DFT results

At the RPBE//rev-vdW-DF2 level, the reaction C2H4* + O* → CH2CH* + OH* on the Ru(10-11) surface shows an activation energy relative to the separately adsorbed reactants of 1.21 eV.
At the rev-vdW-DF2 level, SiCl(a) + H(a) → HCl(a) + Si(a) on Mo(111) (remark: this method missed its lab check; probably too high; only an estimate, as no saddle converged; a reactant or product has no intact minimum) shows an activation energy relative to the separately adsorbed reactants of 1.31 eV.
At the optB88-vdW//rev-vdW-DF2 level, the reaction Al(CH3)3Cl* + RuCl3* → Al(CH3)2Cl* + Ru(CH3)Cl3* on the Al-terminated RuAl(100) surface (remark: the same calculation in rev-vdW-DF2 missed its lab check; an adsorbate has partly split; a bond is so stretched that an adsorbate may be little more than its pieces; close to its periodic image, so may depend on the cell's size; the barrier may be far too high, as the path may not begin at the reactant's lowest pose; only an estimate, as no saddle converged) shows an activation energy relative to the separately adsorbed reactants of 1.12 eV.
According to optB88-vdW//rev-vdW-DF2, the CH(a) + O(a) → OH(a) + C(a) step at the rhodium (211) surface (remark: the same calculation in rev-vdW-DF2 missed its lab check) has an activation energy relative to the separately adsorbed reactants of 1.03 eV.